Formula & Space group & Case & Method & Remark & Result \\
\hline
WMoPt2 & P4/mmm & on the lattice of WMoRh2 & r²SCAN & doubtful & c-axis resistivity–mean free path product 8.966 10⁻¹⁶ Ω m² \\
TiGe2 & I4/mmm & - & r²SCAN & - & min. optical phonon freq. at Γ (imag. as negative) 125.1 cm⁻¹ \\
HfPtAg2 & I4/mmm & on the lattice of HfPtPd2 & HSE06 & - & calculated band gap 0.00 eV \\
PbZn3S4 & P-43m & - & GLLB-SC & - & average electron effective mass 0.31 m_0 \\
ZrAsSe & C2/m & - & LDA & - & volume 19.5 Å³ per atom \\
InBiSe3 & R3m & - & PET-OMAD-S+D3(BJ) (machine-learned potential) & - & volume 24.9 Å³ per atom \\
Al3Cu2AgZr2Sc & Amm2 & - & PBEsol & without LO-TO splitting & highest optical phonon frequency at Γ 330 cm⁻¹ \\
Al4CuTi5 & P4/mmm & - & r²SCAN & - & volume 15.6 Å³ per atom \\
In2GaNaI6 & R-3 & - & r²SCAN & - & reciprocal of the direction-averaged inverse hole effective mass 2.021 m_0 \\
L12 TiZn3 & Pm-3m & - & PET-OMAD-S (machine-learned potential) & - & polycrystalline shear modulus in the Voigt-Reuss-Hill approximation 49.04 GPa; E_Hill 125.0 GPa; elastic stiffness c11 126.3 GPa; elastic stiffness c12 75.52 GPa; elastic stiffness c44 76.03 GPa; Hill-averaged Poisson ratio 0.275 \\
Mo4W3Nb2 & P-3m1 & -0.5% (0001) biaxial strain & PET-MAD-S 1.6 (machine-learned potential) & - & min. optical phonon freq. at Γ (imag. as negative) 101.0 cm⁻¹ \\
Sn2Ir2Mg & P-3m1 & +1.5% (11-20) biaxial strain & HISS+SOC & - & calculated band gap 0.00 eV \\